First-principles data

HSE06 gives Al2InBN4 (No. 111) (+3% biaxial strain in the (001) plane) a calculated minimum direct energy gap of 2.966 eV.
SCAN gives LuKS2 (No. 166) a calculated minimum direct energy gap of 3.553 eV.
HSE06 gives Ga2Na2OSe3 (No. 5) a calculated minimum direct energy gap of 3.011 eV.
HSE06 gives thortveitite-type Sc2Ge2O7 (C2/m) a calculated minimum direct energy gap of 6.364 eV.
WC predicts that TaIrSi (F-43m) has a calculated minimum direct energy gap of 1.373 eV.
mBJ predicts that InBNP (R3m) (at 15 GPa) has a calculated minimum direct energy gap of 1.207 eV.
TPSS predicts that pseudocubic Si3P4 (No. 215) (+0.75% biaxial strain in the (110) plane) has a calculated minimum direct energy gap of 0.624 eV.
HSE06 gives Mg2Cd3S3Se2 (R3m) (+1.5% biaxial strain in the (0001) plane) a calculated minimum direct energy gap of 1.950 eV, an energy difference ΔE with respect to the unstrained lattice of 3.428 meV per atom and a mean in-plane stress σ∥ (positive = tensile) of 1.408 GPa.
evGW0@r2SCAN gives AlHgSbTe (No. 160) a calculated minimum direct energy gap of 1.022 eV.
HSE03 gives Al2BAs3 (No. 44) (+0.5% biaxial strain in the (100) plane) a calculated minimum direct energy gap of 1.578 eV, an energy difference ΔE with respect to the unstrained lattice of 0.657 meV per atom and a mean in-plane stress σ∥ (positive = tensile) of 1.087 GPa.
HSE06 gives TlHgRhI6 (P312) a calculated minimum direct energy gap of 1.912 eV.
HSE06 predicts that Sc2SrBaSe6 (No. 8) has a calculated minimum direct energy gap of 2.709 eV.
HSE06 predicts that CsIF6 (R-3) (+1% biaxial strain in the (10-10) plane) has a calculated minimum direct energy gap of 5.302 eV.
optB86b-vdW predicts that Al4Ga3As7 (No. 160) has a calculated minimum direct energy gap of 0.945 eV.
r2SCAN gives Hf2SnSiO8 (No. 12) a calculated minimum direct energy gap of 2.663 eV.
B3PW91 gives BiIr2Zr2Sb (No. 115) a calculated minimum direct energy gap of 1.962 eV.
B3PW91 predicts that LiScO2 (I41/amd) has a calculated minimum direct energy gap of 5.967 eV.
PBEsol predicts that TiSi3C4 (No. 38) has a calculated minimum direct energy gap of 1.611 eV.
B3PW91 gives MgHg2S3 (Cc) a calculated minimum direct energy gap of 1.909 eV.
HSE06+D3(BJ) predicts that SnZrHfS6 (No. 146) has a calculated minimum direct energy gap of 1.859 eV.
HSE06 gives HgHf2I2Br2 (No. 12) (remark: doubtful: it relaxed to a cell whose proportions differ from the given one's by over 8%) a calculated minimum direct energy gap of 1.377 eV and a directionally averaged hole effective mass (harmonic mean) of 1.032 mₑ.
HSE06 gives rock-salt BaO (Fm-3m) a calculated minimum direct energy gap of 3.193 eV. Measurements on BaO (Fm-3m) find a smallest direct gap of 3.98 eV (NaCl type, single crystal, 2 K, direct gap at X point).
HSE06 gives BiIrZr (No. 216) (on the lattice of ZrIrSb) a calculated minimum direct energy gap of 1.405 eV.
HSE06 predicts that Ga4CO4 (No. 82) has a calculated minimum direct energy gap of 3.533 eV.